{"compound": "trigonal Ag2Cu7", "space_group": "P-31m, trigonal", "method": "EAM (force field)", "bulk modulus [GPa]": 110}
{"compound": "tetragonal Ta4Ru5Zn", "space_group": "P4/mmm, tetragonal", "system": "(110) slab, 4.5 Å film", "method": "HSE06", "calculated E_gap [eV]": 0.00}
{"compound": "rhombohedral Ba6PdAu2Ag", "space_group": "R3, rhombohedral", "system": "neutral Au vacancy (next to 6 Ba and 1 Pd), 30-atom cell, from the pure elements", "method": "BEEF-vdW", "remark": "doubtful: it includes the strain energy of another functional's geometry", "E_f [eV]": 1.51}
{"compound": "tetragonal ZrNbMn2", "space_group": "P4/mmm, tetragonal", "method": "PBEsol+SOC", "density of states within about 0.2 eV of the Fermi energy [states/eV per atom]": 0.796, "largest on-site spin moment [Bohr magnetons]": 0.317, "largest magnitude of the atomic orbital moment μL [Bohr magnetons]": 0.007}
{"compound": "HfTiFeIr", "space_group": "F-43m", "method": "PBEsol", "E_form [eV/atom]": -0.61}
{"compound": "monoclinic MgGaAlO4", "space_group": "C2/m, monoclinic", "system": "Sn-on-Ga substitution, 1 in 6", "method": "PBEsol", "remark": "doubtful", "net spin magnetic moment per cell [Bohr magnetons]": 0.330, "largest on-site spin moment [Bohr magnetons]": 0.056}
{"compound": "monoclinic SrSnS2", "space_group": "Cm, monoclinic", "method": "HSE06", "E_form [eV/atom]": -1.35}
{"compound": "Hf2ZrNbN3", "space_group": "R3m", "system": "(11-20) surface, 6.3 Å film", "method": "LDA", "calculated E_gap [eV]": 0.00}
{"compound": "monoclinic Zr4VCN4", "space_group": "Cm, monoclinic", "system": "Hf-on-Zr substitution (site 4 of 4), 1 in 12", "method": "optB88-vdW", "density of states within about 0.4 eV of the Fermi energy [states/eV per atom]": 0.401}
{"compound": "monoclinic SrN", "space_group": "C2/m, monoclinic", "system": "(010) slab, 9.3 Å film", "method": "r²SCAN", "mean nearest-neighbour distance [angstrom]": 2.146, "distance between the top and bottom atomic planes of the slab [angstrom]": 7.535, "closest atom–atom distance [angstrom]": 1.150}
{"compound": "alpha-Ga2O3", "system": "(0001) slab, 4.5 Å film", "method": "r²SCAN", "VBM depth below vacuum [eV]": 6.31}
{"compound": "cubic TiVRuSn", "space_group": "F-43m, cubic", "system": "(110) slab, 6.7 Å film", "method": "HSE12s", "total magnetic moment per atom [μB/atom]": 0.75}
{"compound": "Pt2Sn5", "system": "(10-11) thin film, about 8 Å thick, with Pb for the outermost Sn", "method": "SG4", "WF [eV]": 3.81}
{"compound": "Ca2TiIr3", "space_group": "P63/mmc", "method": "optB88-vdW", "density of states within about 0.4 eV of the Fermi energy [states/eV per atom]": 0.682}
{"compound": "monoclinic TiZr2TaSe8", "space_group": "C2/m, monoclinic", "system": "neutral Se vacancy (site 4 of 4), 24-atom cell, from the pure elements", "method": "r2SCAN+D3(BJ)", "E_f [eV]": 3.68}
{"compound": "tetragonal BiSeO", "space_group": "I4/mmm, tetragonal", "system": "N-on-O substitution, 1 in 10", "method": "r²SCAN", "remark": "doubtful: the moment doesn't fit the electron count, so bands are partly filled on this k-mesh", "net spin magnetic moment per cell [Bohr magnetons]": 0.775, "largest on-site spin moment [Bohr magnetons]": 0.076}